Calculated properties

| Compound | Case | Functional | Remark | Result |
|---|---|---|---|---|
| non-crystalline In–Ga–Zn oxide with [In]:[Ga]:[Zn] = 3:2:1 | O atom (bonded to 3 In at 2.11 to 2.15 Å), no defects, quench #3 | LAK on r2SCAN geometries | such values missed their lab check; a learned potential made the glass | quadrupole coupling C_Q of ¹⁷O 4.59 MHz |
| P63mc 4H-SiC with 6.25% Be occupancy of the C sublattice (3.0×10²¹ cm⁻³) | periodic array of neutral dopants, site beside 4 Si (quasi-cubic), at the undoped r2SCAN lattice, site symmetry 3m | r2SCAN meta-GGA | not checked against measurements; another form is close in energy, and other methods may prefer it | mean nearest-neighbor distance of Be 2.024 Å; shortest nearest-neighbor distance of Be 1.964 Å; longest nearest-neighbor distance of Be 2.044 Å; displacement of Be from the lattice site 0.08 Å; mean nearest-neighbor distance of the replaced atom in the undoped host 1.887 Å; mean linear lattice strain if the cell were freed 0.921 % |
| MFM capacitor at V = 0 (film: Pca21 HfO$_2$ (111), both electrodes: Ru (0001)) | 6 cation planes thick, hcp Ru strained to fit the film, abrupt single-domain model, polarization counted from cubic fluorite, with 1 O removed for each outermost cation at its top interface, polarized away from the top interface | r2SCAN+rVV10 | not checked against measurements | out-of-plane electric field in the film (negative if it opposes the polarization) 3.0 MV/cm |
| AlN (aluminum nitride) | $\mathrm{Mn_{Al}}$ defect, net magnetization 4 μB (q = 0), 5 μB (q = -1) | DD-r2SCAN | such values missed their lab check | relaxation energy (charge 0, from the geometry of charge -1) 0.83 eV; Huang Rhys factor (charge 0, from the geometry of charge -1) 11; effective phonon energy (charge 0, along the 0/-1 configuration coordinate) 66 meV; relaxation energy (charge -1, from the geometry of charge 0) 0.90 eV; Huang Rhys factor (charge -1, from the geometry of charge 0) 13; effective phonon energy (charge -1, along the 0/-1 configuration coordinate) 63 meV |